{"formula": "tetragonal (P42/nmc) ZrO₂ co-doped with 6.25 at.% Sc and 6.25 at.% Nb (cation basis)", "case": "σ = 0, single SQS configuration, Zr₂₈Sc₂Nb₂O₆₄", "xc": "r2SCAN+rVV10", "remark": "this method missed its lab check", "mean static permittivity (at fixed strain)": 52.2, "lowest principal static permittivity (at fixed strain)": 18.7, "middle principal static permittivity (at fixed strain)": 68.5, "highest principal static permittivity (at fixed strain)": 69.5}
{"formula": "single Si atom adsorbed on Ti(0001)", "xc": "transition-state theory on RPBE with PBEsol's prefactor", "remark": "the same calculation in r2SCAN+rVV10 missed its lab check on barriers; only a scale, as the barrier is under 3 kT", "rate per path of hopping in the easiest direction (250 °C) [s⁻¹]": 5.8e+11, "rate per path of hopping in the easiest direction (400 °C) [s⁻¹]": 9.8e+11}
{"formula": "a-InZnO (In:Zn = 5:1)", "case": "O atom (bonded to 4 In; 3.50 Å from the defect) at interstitial H (charge -1; as H on metal; nearest metals In at 1.9 Å, In at 2.0 Å, In at 2.2 Å, In at 3.2 Å and Zn at 3.3 Å)", "xc": "r2SCAN", "remark": "not checked against measurements; a learned potential made the glass; usually not the lowest form at this charge; without the cell's charged background, about 0.2 eV higher per unit of positive charge; with the core hole its sign may differ", "initial-state O 1s binding-energy shift (relative to its element's mean in the defect-free film) [eV]": 0.14, "initial-state O 1s binding-energy shift (relative to the same atom without the defect) [eV]": -0.11}
{"formula": "alpha-Al2O3", "sg": "R-3c", "case": "C on Al's site next to interstitial H, charge -1, spin 1/2, about C1 symmetry, nucleus: O with 1 C at 1.42 Å and 3 Al at 1.93 to 2.02 Å, 1.42 Å from the atom with the most spin", "xc": "r2SCAN on HSE06 geometries", "remark": "this charge is never the stable one; in a test radical the isotropic part was over 25% off the all-electron value", "isotropic ¹⁷O hyperfine coupling a [MHz]": -33.3, "axial ¹⁷O hyperfine coupling b (A∥ = a + 2b) [MHz]": -11.7}
{"formula": "H in place of O at the 180° domain wall on (100) in polar orthorhombic (Pca21) HfO2", "case": "with the tetragonal pattern reversed and the polar layers in register, charge +1, defect at (0.25, 0.75, 0.25) of the non-polar parent's cell, 3-fold O site, one defect per 51 Å² of wall, wall moving with oxygen crossing the cation plane", "xc": "r2SCAN on r2SCAN+rVV10 geometries", "remark": "not checked against measurements; the wall slides freely from some places; uncorrected for its images' field, which can attract the wall", "highest overall climb for the wall to pass the defect (easier direction) [eV]": 0.537, "highest overall climb for the wall to pass the defect (harder direction) [eV]": 0.544}
{"formula": "α-cristobalite SiO₂(101) with 4.9 single Si-OH groups per nm²", "case": "reaction O-MoOCl3* + H2O → O-MoCl3(OH)2* (addition across a double bond; following O-H* + MoOCl4 → O-MoOCl3* + HCl; the grafted Mo is bonded to one O of the surface), slab model with a 1.63 nm² lateral cell", "xc": "r2SCAN+rVV10", "H-O distance at the transition state (a bond that the reaction forms) [Å]": 1.14, "Mo-O distance at the transition state (a bond that the reaction forms) [Å]": 2.10, "O-H distance at the transition state (a bond that the reaction breaks) [Å]": 1.32, "lower bound on the transition state's imaginary frequency [cm-1]": 1228}
{"formula": "cod adsorbed on Al/Ir-terminated IrAl(110)", "case": "cod: 1,5-cyclooctadiene", "xc": "rev-vdW-DF2", "remark": "this method missed its lab check on binding energies", "harmonic free energy of adsorption at 10 Pa (200 °C) [eV]": -0.38, "harmonic free energy of adsorption at 10 Pa (300 °C) [eV]": -0.08, "harmonic free energy of adsorption at 10 Pa (400 °C) [eV]": 0.22}
{"formula": "CH₃C(CH₂)CH₃* on Mo(110)", "xc": "detailed balance with unit sticking on optB88-vdW//rev-vdW-DF2", "remark": "the same calculation in rev-vdW-DF2 missed its lab check on binding energies", "log10 of the desorption rate constant in s⁻¹ (200 °C)": 1.4, "log10 of the desorption rate constant in s⁻¹ (300 °C)": 4.2, "log10 of the desorption rate constant in s⁻¹ (400 °C)": 6.2}
{"formula": "cubic In₂O₃", "case": "Co_In, charge +1, spin 1/2, on the In site with 6 O at a mean 2.18 Å, about S6 symmetry, nucleus: In with 6 O at 2.14 to 2.23 Å, 6.35 Å from the atom with the most spin, mean of 6 alike", "xc": "HSE06", "remark": "the isotropic part lacks core polarization", "isotropic ¹¹⁵In hyperfine coupling a [MHz]": 1.59, "axial ¹¹⁵In hyperfine coupling b (A∥ = a + 2b) [MHz]": 0.07}
{"formula": "SiOCN (amorphous, 11 at% H, model formula Si₄₀O₄₀N₁₈C₁₀H₁₄)", "case": "reaction Si-N + HF → Si-F + H-N of one molecule with one Si-N bond, for cleavage of one typical 1.77 Å bond between the Si under attack (bound to 1 O, 2 N, 1 C) and the departing N (bound to 3 Si, at 107° and 122° to that bond)", "xc": "PBE0-D3(BJ) on r2SCAN+rVV10 geometries", "remark": "the glass is a bond-switching model; the molecule splits at another bond first; the attacked bond doesn't fully break", "computed gap of the cell at Γ (in the product) [eV]": 6.48}
{"formula": "B and Gd co-doped wurtzite AlN (8.33% and 8.33% of cation sites, respectively)", "case": "σ = 0, monodomain, single SQS configuration, Al₄₀B₄Gd₄N₄₈", "xc": "LDA", "remark": "the same calculation in r2SCAN+rVV10 missed its lab check", "piezoelectric constant d33 [pm/V]": 7.7, "piezoelectric constant d31 [pm/V]": -3.2, "piezoelectric constant d15 [pm/V]": -4.4, "piezoelectric constant d33,f of a clamped film (along c) [pm/V]": 5.26}
{"formula": "SiH₂ on Si-terminated Mo₃Si(110)", "xc": "RPBE//rev-vdW-DF2", "remark": "the same calculation in rev-vdW-DF2 missed its lab check", "formation energy (against SiH4(g) and H2(g)) [eV]": -0.60}
{"formula": "amorphous In-Ga-Zn oxide (In:Ga:Zn = 2:1:1)", "case": "O atom (of a hydroxyl; neighbours Ga at 2.12 Å (which has 6 O), In at 2.18 Å (6 O), In at 2.33 Å (6 O); H at 0.978 Å; 0.98 Å from the defect) at interstitial H (charge +1; as a hydroxyl; nearest metals In at 2.6 Å, In at 2.8 Å, Ga at 2.8 Å, In at 2.9 Å and Ga at 3.1 Å), 1 eV broadening, energy scale calibrated to ZnO's measured peak", "xc": "r2SCAN with a full core hole", "remark": "such values missed their lab check; a learned potential made the glass", "onset of the O K-edge absorption (where the cross-section reaches 0.25 Mb) [eV]": 533.62, "centroid of the O K-edge absorption (over 528 to 548 eV) [eV]": 539.31, "peak energy of the O K-edge absorption (the only peak) [eV]": 535.8}
{"formula": "F-doped Rh(100) (one substitutional dopant, site 1.8 Å below the surface)", "xc": "r2SCAN+rVV10 on rescaled rev-vdW-DF2 geometries", "remark": "the same calculation in rev-vdW-DF2 missed its lab check on pure metals; metastable, as the impurity lies over 1 eV lower away from the site", "substitution energy (F taken from gaseous HF minus ½ H2, Rh returned to solid Rh) [eV]": 3.63, "segregation energy (from the like site 3.7 Å deep, negative if this site is favored) [eV]": 0.06}
{"formula": "CHCNCH* on Ir(111)", "xc": "optB88-vdW//rev-vdW-DF2", "remark": "the same calculation in rev-vdW-DF2 missed its lab check", "formation energy (against CH4(g), NH3(g) and H2(g)) [eV]": 3.84}
{"formula": "N on Se's site in free-standing monolayer SnSe (puckered)", "xc": "HSE06", "remark": "a lower bound, as the guest's own compounds aren't counted; not checked against measurements", "formation energy when neutral (Sn-rich, with N from N2 gas) [eV]": 2.12, "formation energy when neutral (Se-rich, with N from N2 gas) [eV]": 2.91}